Computed values

compound	symmetry	case	method	result
trigonal Sc2S	P-3m1	+3.6% uniaxial strain along [1-100]	r2SCAN meta-GGA	mean density of states in a window of roughly ±0.2 eV centred on EF 1.008 states/eV per atom; ⟨vF⟩ 2.420 10⁵ m/s; ΔE vs. the undeformed cell 8.686 meV per atom; uniaxial normal stress (compression negative) 3.825 GPa
Au2CoSnS4	I-42m	-	HSE06 hybrid DFT	mean density of states in a window of roughly ±0.2 eV centred on EF 0.378 states/eV per atom
tetragonal Zr2VZn	P4/mmm	-	HSE06 hybrid DFT	mean density of states in a window of roughly ±0.2 eV centred on EF 0.960 states/eV per atom; ⟨vF⟩ 3.666 10⁵ m/s
PtPd2Si4	R-3m	at 3 GPa	DFT (PBEsol)	mean density of states in a window of roughly ±0.2 eV centred on EF 0.337 states/eV per atom
delafossite PdCoO2	R-3m	+2.4% biaxial strain in the (0001) plane	r2SCAN+SOC	mean density of states in a window of roughly ±0.2 eV centred on EF 0.130 states/eV per atom; ΔE vs. the undeformed cell 14.33 meV per atom; average of the two in-plane principal stresses (tension taken as positive) 8.952 GPa
hexagonal tantalum carbide	P-62m	on the lattice of TaN	r2SCAN+D3(BJ)	mean density of states in a window of roughly ±0.2 eV centred on EF 0.588 states/eV per atom
SrCaBr2	R-3m	+3% uniaxial strain along [1-100]	vdW-DF2	mean density of states in a window of roughly ±0.2 eV centred on EF 0.623 states/eV per atom; ⟨vF⟩ 3.336 10⁵ m/s; ΔE vs. the undeformed cell 1.421 meV per atom; uniaxial normal stress (compression negative) 0.400 GPa
tetragonal Ta3W2Mo	P4/mmm	-	r2SCAN meta-GGA	mean density of states in a window of roughly ±0.2 eV centred on EF 0.733 states/eV per atom; Drude plasma energy ħω_p averaged over directions 7.712 eV; intraband plasma frequency ωp (E ∥ ab) 7.912 eV; Drude plasma energy ħω_p along the c axis 7.293 eV; orientation-averaged ρλ product 6.635 10⁻¹⁶ Ω m²; in-plane ρλ product 6.327 10⁻¹⁶ Ω m²
tetragonal ScPd2Cu	I4/mmm	-	WC	mean density of states in a window of roughly ±0.2 eV centred on EF 0.318 states/eV per atom; ⟨vF⟩ 6.444 10⁵ m/s
cubic YScPdCu	F-43m	-	DFT (PBEsol)	mean density of states in a window of roughly ±0.2 eV centred on EF 0.724 states/eV per atom; ⟨vF⟩ 4.830 10⁵ m/s; Hill-averaged shear modulus GH 28.93 GPa; Young's modulus (Voigt–Reuss–Hill average) 79.03 GPa; elastic stiffness constant C11 139.2 GPa; elastic stiffness constant C12 77.99 GPa
orthorhombic Ti3Ir2CuGa2Al	Amm2	-	HISS	mean density of states in a window of roughly ±0.2 eV centred on EF 0.257 states/eV per atom
CaCu2P2	P-3m1	-	r2SCAN meta-GGA	mean density of states in a window of roughly ±0.2 eV centred on EF 0.661 states/eV per atom